[r2SCAN+rVV10] H-covered Cu(110) at a coverage of 16.7 H atoms/nm², starting from the clean surface, 0.72 nm² supercell (remark: a rebuilt layer, which a real surface needn't reach; from a provisional projection): bond-averaged H-Cu ICOHP for added H atoms with Cu coordination number 3 = -1.33 eV, average H–Cu ICOBI of added H atoms coordinated to 3 Cu = 0.17